Computed values

yttrium niobate (YNbO₄) [No. 115] by HSE06@PBE → calculated band gap 3.79 eV; vs observed: YNbO4 (C2/c): optical gap = 4.4 eV (luminescence excitation spectrum)
H-LaBO3 [P21/m], +1% uniaxial strain along [001] by HSE06 → calculated band gap 6.21 eV
Li2SnN2 [P-3m1], +3.38% shear strain between [0001] and [1-100] by LDA → calculated band gap 2.06 eV
CoNi₂Si₆ [No. 71], biaxial ε_∥ = -0.5%, (001) plane by LDA → calculated band gap 0.00 eV
Zn6SSe4Te [P3m1] by HSE03 → calculated band gap 1.13 eV
Mn4Ni3Pd [Im-3m], +3% biaxial strain in the (111) plane by AM05 → calculated band gap 0.00 eV
InGaNAs [No. 156], ε = +2.4% along [11-20], all other strain components zero by PBEsol → calculated band gap 0.00 eV
ordered Sc₀.₈In₀.₂N [No. 166], biaxial ε_∥ = +1%, (0001) plane by LDA → calculated band gap 0.38 eV
AlBN₂ [No. 156] by HSE06@PBE → calculated band gap 4.93 eV
Pb₂YTaF₁₂ [No. 21] by LDA → calculated band gap 4.33 eV
VOCl [Pmmn], -1.6% biaxial strain in the (001) plane by r2SCAN+D3(BJ) (remark: doubtful: the gap is so narrow that the bands may be crossed or inverted) → calculated band gap 0.08 eV; vs observed: unstrained VOCl (Pmmn): band gap = 2.0 eV
Ba₂TiSnO₆ [No. 123] by GLLB-SC → calculated band gap 3.99 eV